Simulation summary

Calculations on the reaction AsH3(g) → AsH2* + H* (dissociative adsorption) at facing atoms of two dimer rows (bare Si and bare Si) on clean Si(001)-(2×1) surface (cell cross-section 2.36 nm² parallel to the surface) with transition-state theory on RPBE//r2SCAN+rVV10 (remark: r2SCAN+rVV10 missed its lab check on barriers; a state with two lone dangling bonds may have a lower, spin-polarized form) yield a log10 k (s⁻¹) for barrier crossing from the adsorbed state, 400 °C of 11.9, a log10 k (s⁻¹) for barrier crossing from the adsorbed state, 600 °C of 12.0, a log10 k (s⁻¹) for barrier crossing from the adsorbed state, 800 °C of 12.1 and a log10 k (s⁻¹) for barrier crossing from the adsorbed state, 1000 °C of 12.2.